Calculated properties

compound  case  method  remark  binding energy to the surface (negative if bound) [eV]
imidazole adsorbed on α-cristobalite SiO2(101) with 2.4 OSiMe3 and 2.4 OH per nm²  molecular adsorption, coverage 0.61 nm⁻²  r2SCAN+rVV10  not checked against measurements; one of several forms of this termination  -0.87